Calculated properties

1. Ti<sub>2</sub>TaW<sub>3</sub> in Cmmm: r2SCAN (remark: without LO-TO splitting) ω<sub>max</sub>(Γ) 258 cm-1
2. InAl<sub>2</sub>As<sub>2</sub>Sb in P3m1: MS2 CBM effective mass 0.08 m₀
3. Au<sub>2</sub>Al in P6<sub>3</sub>/mmc: r2SCAN (remark: doubtful: it relaxed to a cell whose proportions differ from the given one's by over 8%) lowest ω<sub>opt</sub>(Γ) (< 0 if imaginary) 52.87 cm-1
4. ZrVGa in P4/nmm, on the lattice of ZrVSi: revTPSS DOS within ~0.2 eV of E<sub>F</sub> 0.898 states/eV per atom